Computed values

Pt2 Y1 (space group Fd-3m), r²SCAN geometry / HSE06 hybrid DFT / product of bulk resistivity and electron mean free path, ρ₀λ, for constant mean free path: 17.0 ×10⁻¹⁶ Ω m²
Ge–H bond-breaking reaction between the OH⁻ anion and the Ge model cluster GeH(GeH3)2-H with water as solvent, extra explicit waters: 2, etchant: 1 M, mechanism: associative / LC-ωPBE-D3(BJ)/SMD//B3LYP-D4 (remark: this method missed its lab check; the change with temperature is unreliable; rough, as its top isn't a saddle; ωB97M-V's barriers for Ge and SiGe are far above those from measured etch rates) / log10 of the Eyring rate constant per bond (s⁻¹) at 80 °C and 1 M etchant: -5.7
SiH3(NMe2) adsorbed on amorphous HfO2 with 6.7 OH per nm², molecular adsorption, coverage 0.84 nm⁻² / HSE06-D3//r2SCAN+rVV10 (remark: not checked against measurements; one small patch, and a learned potential made the glass) / E_ads (negative for stable adsorption): -1.13 eV
the reaction Al(CH2CHCH2)I2* → Al(CH2CHCH2)I* + I* on Al/Ni-terminated NiAl(110) / RPBE//rev-vdW-DF2 (remark: this method puts whole depositions too far uphill; a bond is so stretched that an adsorbate may be little more than its pieces) / reaction energy relative to isolated adsorbed species, without coadsorbate interactions: -0.14 eV
otherwise hydrogen-terminated Si(001) 2x1 surface, reaction SiH4(g) → SiH3* + H* (dissociative adsorption) at neighbouring atoms of two dimers in one row (bare Si and bare Si), 2.36 nm² surface cell / HSE06-D3(BJ)//r2SCAN+rVV10 (remark: r2SCAN+rVV10 missed its lab check on barriers; the saddle may be that of another motion) / activation energy from the adsorbed state: 0.16 eV / E_TS relative to separated reactants: -0.20 eV / backward reaction barrier: 2.41 eV / overall energy barrier (largest rise from any state to a later one): 0.16 eV
amorphous 1:3:2 indium-gallium-zinc oxide, Zn atom (neighbours O at 1.85, 1.90 and 1.93 Å; nearest metal Ga at 3.11 Å; 2.38 Å from the defect) at interstitial H (charge +1; as a hydroxyl; nearest metals Zn at 2.4 Å, Ga at 2.4 Å, In at 2.7 Å, Zn at 3.1 Å and In at 3.1 Å) / r2SCAN meta-GGA (remark: such values missed their lab check; a learned potential made the glass) / nuclear quadrupole coupling constant C_Q of ⁶⁷Zn: 51.7 MHz / quadrupole asymmetry parameter η: 0.36
amorphous InGaZnO4 cooled from the melt at 270 K/ps, O atom (bonded to 2 In and 2 Zn; 3.45 Å from the defect) at interstitial H (charge -1; as H on metal; nearest metals Ga at 1.6 Å, Zn at 2.5 Å, Zn at 2.8 Å, Ga at 3.1 Å and Ga at 3.2 Å) / LAK on r2SCAN geometries (remark: such values missed their lab check; a learned potential made the glass; usually not the lowest form at this charge) / NQCC C_Q for ¹⁷O: 2.02 MHz
gas-phase reaction Hf(MeCp)2(CH3)2 + B(OH)(OSiH3)2 → Hf(OB(OSiH3)2)(MeCp)(CH3)2 + MeCpH, second reactant: a molecular model of boron's hydroxyl; surface modeled: silica; MeCpH: 1-methylcyclopentadiene / transition-state theory with Eckart tunneling on ωB97M-V//ωB97X-D3(BJ) (remark: not checked against measurements; part of the path wasn't followed, so the barrier may be higher) / log10(k_∞/cm³ molecule⁻¹ s⁻¹) at 100 °C: -27.0 / log10(k_∞/cm³ molecule⁻¹ s⁻¹) at 200 °C: -24.8 / log10(k_∞/cm³ molecule⁻¹ s⁻¹) at 300 °C: -23.4 / log10(k_∞/cm³ molecule⁻¹ s⁻¹) at 400 °C: -22.3